Computed values

1. Li2YScSe4 (lithium yttrium scandium selenide) (P2/m, no. 10), hafnium substituting for scandium (Hf_Sc), sublattice concentration 1/4: r²SCAN+rVV10 substitution energy E_sub 1.65 eV
2. hexagonal InO3Y (P63cm, no. 185), phosphorus substituting for oxygen (P_O) (site 3 of 4), sublattice concentration 1/18: r2SCAN substitution energy E_sub 7.30 eV
3. V-Mo compound V3Mo8 (C2/m, no. 12), niobium substituting for vanadium (Nb_V) (site 2 of 2), sublattice concentration 1/9: HSE06 (remark: doubtful: it includes the strain energy of another functional's geometry) substitution energy E_sub 0.22 eV
4. Ca8As5S (I-4), Al substituting for As (site 2 of 2), 1 in 10: PBEsol substitution energy E_sub 2.28 eV
5. D019 Co3W (P63/mmc, no. 194), arsenic substituting for tungsten (As_W), sublattice concentration 1/6: PBEsol substitution energy E_sub 0.70 eV
6. Cd7MgSSe7 (P3m1, no. 156), zinc substituting for cadmium (Zn_Cd) (site 6 of 7), sublattice concentration 1/21: PET-OMat-S (machine-learned potential) substitution energy E_sub -0.12 eV
7. Hf2O (hafnium oxide) (Pnnm, no. 58), selenium substituting for oxygen (Se_O), sublattice concentration 1/8: r²SCAN+D3(BJ) substitution energy E_sub 5.12 eV
8. Br2NbO, vanadium substituting for niobium in a sheet, sublattice concentration 1/8: PET-OMAD-S (machine-learned potential) substitution energy E_sub 0.79 eV